Computed values

- alpha-quartz SiO2, As_Si–F_O pair, charge -1, spin 1/2, about C1 symmetry, nucleus: O with 2 Si at 1.60 to 1.61 Å, 3.45 Å from the atom with the most spin: PBEsol on HSE06 geometries (remark: this charge is never the stable one) ¹⁷O hyperfine coupling (Axx + Ayy + Azz)/3 -10.8 MHz, uniaxial hyperfine constant b of the oxygen-17 nucleus (A∥ = a + 2b) -0.86 MHz, ¹⁷O quadrupole coupling constant -5.08 MHz, site spin magnetisation (Voronoi-cell integration) 0.020 electrons